## O6Pb2TiZr (space group R3m), iron substitutional on titanium
r2SCAN with HSE06 band edges results
remark: further charges may be stable
number of unpaired spins in charge state +1: 3
number of unpaired spins in charge state -1: 5
number of unpaired spins in charge state -2: 4

## In2Se2Te (space group I41md), nitrogen substitutional on selenium
r2SCAN+rVV10 with HSE06 band edges results
number of unpaired spins in charge state 0: 1
number of unpaired spins in charge state -1: 0.00

## Ca(SCN)2 (space group C2/c), N vacancy
r2SCAN with HSE06 band edges results
number of unpaired spins in charge state +1: 0.00
number of unpaired spins in charge state 0: 1
number of unpaired spins in charge state -2: 1
number of unpaired spins in charge state -3: 0.00

## ordered ZnTe0.25Se0.75 (space group P-43m), native selenium interstitial
r2SCAN+rVV10 with HSE06 band edges results
number of unpaired spins in charge state +1: 1
number of unpaired spins in charge state 0: 0.00
number of unpaired spins in charge state -2: 0.00

## Ba2LaSbO6 (space group R-3), Si on Sb's site
r2SCAN with HSE06 band edges results
number of unpaired spins in charge state +3: 0.00
number of unpaired spins in charge state +2: 1
number of unpaired spins in charge state 0: 1
number of unpaired spins in charge state -1: 0.00

## bixbyite O3Sc2, scandium-site vacancy, site at 0 0 0, multiplicity 8, Wyckoff letter a
r2SCAN with HSE06 band edges results
number of unpaired spins in charge state -2: 1
number of unpaired spins in charge state -3: 0.00

## monoclinic Ga2Se3, arsenic substitutional on selenium, site at 0.16 0.08 0.38, multiplicity 4, Wyckoff letter a
r2SCAN with HSE06 band edges results
remark: further charges may be stable
number of unpaired spins in charge state 0: 1
number of unpaired spins in charge state -1: 0.00

## MoO3 (space group P63/m), interstitial hydrogen atom
r2SCAN with HSE06 band edges results
number of unpaired spins in charge state +1: 0.00
number of unpaired spins in charge state 0: 1

## Bi2CaO4 (space group C2/c), lead substitutional on bismuth, Wyckoff site 8f, x = 0.08, y = 0.26, z = 0.99
r2SCAN with HSE06 band edges results
number of unpaired spins in charge state +1: 0.00
number of unpaired spins in charge state 0: 1
number of unpaired spins in charge state -1: 0.00

## La2O2Se (space group P-3m1), vanadium substitutional on lanthanum
r2SCAN with HSE06 band edges results
number of unpaired spins in charge state +2: 0.00
number of unpaired spins in charge state +1: 1
number of unpaired spins in charge state 0: 2
number of unpaired spins in charge state -1: 3
number of unpaired spins in charge state -2: 4

## O14P5Y (space group C2/c), oxygen-site vacancy, Wyckoff site 8f, x = 0.08, y = 0.07, z = 0.09
r2SCAN with HSE06 band edges results
remark: further charges may be stable
number of unpaired spins in charge state +2: 0.00
number of unpaired spins in charge state +1: 1
number of unpaired spins in charge state 0: 0.00

## K3Na2P3Sn (space group Cmce), potassium antisite on the sodium site, on the 8d position, fractional coordinates 0.24, 0, 0
r2SCAN+rVV10 with HSE06 band edges results
number of unpaired spins in charge state +1: 1
number of unpaired spins in charge state 0: 0.00